Calculated properties

compound; space group; theory; remark; energy of formation [eV/atom]; experimental value
TaPtS3Se; Pm; r²SCAN; doubtful: it includes the strain energy of another functional's geometry; -0.7; -
Sc2TaNbO8; Immm; GGA-PBEsol; -; -3.2; -
AgCu5Sn2; Amm2; PET-OMat-S (machine-learned potential); -; 0.0; -
Sc2AlGa3As6; P31m; r²SCAN; -; -0.6; -
W3MoS4Te3Se; Pm; r2SCAN+D3(BJ); -; -0.6; -
double perovskite caesium silver indium bromide; -; PBE+D3(BJ); -; -1.4; -
HfNbC2; P-6m2; r²SCAN; -; -0.8; -
TaMoW2CN3; P3m1; r²SCAN; -; -0.5; -
TaMoN2; P-6; GGA-PBEsol; -; -0.8; -
TiNbO4; Cm; r²SCAN; -; -3.0; -
scandium orthoaluminate; R3c; MS2; doubtful: it includes the strain energy of another functional's geometry; -3.5; -
Bi4AsTe4Cl; C2/m; PBE+D3; doubtful: it includes the strain energy of another functional's geometry; -0.3; -
clinosafflorite (cobalt diarsenide); -; PET-OMat-S (machine-learned potential); -; -0.3; formation enthalpy = -92.1 kJ/mol
Ni2GaSb; Pmn21; GGA-PBEsol; -; -0.3; -
RuNiGeSi; Pmn21; r²SCAN; -; -0.4; -
Sc4CN3; Pm-3m; GGA-PBE; doubtful: it includes the strain energy of another functional's geometry; -1.5; -